Computed values

Ca3CuRh (space group P21/m, No. 11), (100) in-plane biaxial strain of -1.6% by r2SCAN meta-GGA → a-axis lattice constant 7.837 Å, b 4.189 Å, unit-cell parameter c 8.017 Å, mass per unit volume 3.911 g cm⁻³, mean nearest-neighbour (NN) spacing 2.821 Å, shortest bond length from Cu to its first coordination sphere 2.327 Å
As2IrMnSr (space group F222, No. 22), under uniaxial strain of +0.8% in the [001] direction by DFT (PBEsol) → a-axis lattice constant 5.581 Å, b 5.584 Å, unit-cell parameter c 12.38 Å, mass per unit volume 8.342 g cm⁻³, mean nearest-neighbour (NN) spacing 2.601 Å, shortest bond length from Ir to its first coordination sphere 2.439 Å